DFT results

- trigonal HgSe7 [P3121, trigonal]: DFT-HSE06 theoretical smallest direct gap 1.99 eV
- W5B4C [P-4m2]: DFT-r2SCAN rigidity modulus 203 GPa, Young modulus 514 GPa
- cubic Ca3YO4 [Pm-3m, cubic]: DFT-r2SCAN volumetric mass density 4.15 g/cm3, E_hull (compound itself excluded from the hull) 77 meV/atom, E_coh per atom 5.86 eV per atom, density of states at the Fermi energy 0.18 per eV per atom
- CuAu-ordered GaAlN2, temperature: 300: Boltzmann equation in r2SCAN r²SCAN-calculated mean κph at room temperature 145.1 W/(m·K), lattice thermal conductivity along the least conductive direction at room temperature (BTE, r2SCAN) 118.58 W/(m·K), ratio of maximum to minimum directional lattice thermal conductivity at room temperature from the Boltzmann transport equation with the r2SCAN functional 1.34, mean phonon Γ/ω at room temperature (r2SCAN BTE) 0.33 %, ratio of coherence conductivity κc to total lattice thermal conductivity κL at room temperature (BTE with the r2SCAN functional) 0.04 %
- tetragonal Mg4NiO5 [I4/mmm, tetragonal]: r2SCAN+U mean atomic volume 9 Å3/atom
- rhombohedral La2Ga2Te [R-3m, rhombohedral], spin-orbit: if heavy: Ziman's formula (on r2SCAN's electron-phonon coupling, with PBEsol's spin-orbit correction) phonon-limited TCR at room temperature (r2SCAN, including any SOC correction) 0.352 % per K
- cubic Lu4C3 [I-43d, cubic]: DFT-HSE06 theoretical band-gap energy 1.2 eV
- orthorhombic BaSr3Sc2Ga2O10 [Ama2, orthorhombic]: DFT-r2SCAN rigidity modulus 49 GPa, Young modulus 127 GPa
- MoO2Cl2 [Cmc21]: r2SCAN with independent particles and HSE06's gap, where absorption reaches 1 per μm photon energy at α = 1 × 10⁴ cm⁻¹ 3.54 eV
- (10-11)-oriented rhombohedral TaNb6Al surface [R-3m, rhombohedral]: DFT-r2SCAN surface energy 2.3 J m⁻²
- (100)-oriented cubic Li3Lu3Mo2O12 surface [Ia-3d, cubic]: r2SCAN+U surface energy 1.1 J m⁻²
- orthorhombic K5AlO4 [Pbca, orthorhombic]: DFT-r2SCAN mean atomic volume 18 Å3/atom
- tetragonal AlB2 [I41/amd, tetragonal]: DFT-r2SCAN total magnetic moment per atom 0.0 μB per atom
- orthorhombic Ta2O3Br3 [Pmmm, orthorhombic], gap: G0W0, wavelength: 589, thickness: 500: DFT-r2SCAN theoretical EP at the smallest direct gap 0.01 eV
- monoclinic AlTi(BO3)2 [P2/c, monoclinic]: r2SCAN+U (remark: without scattering by spins) lattice thermal conductivity along the a axis at room temperature from the Boltzmann transport equation with r2SCAN+U 16.95 W/(m·K), b-axis lattice thermal conductivity κl at room temperature from Boltzmann transport theory at the r²SCAN+U level 15.31 W/(m·K), lattice thermal conductivity along the c axis at room temperature (BTE, r2SCAN+U) 13.11 W/(m·K), r2SCAN+U Boltzmann-transport lattice thermal conductivity κl along the highest-κ direction at room temperature 17.76 W/(m·K), average lattice thermal conductivity of the isotopically pure crystal at room temperature (BTE, r2SCAN+U) 15.57 W/(m·K)
- LiSr6Al6SbO18 [R-3]: DFT-r2SCAN theoretical band-gap energy 4.4 eV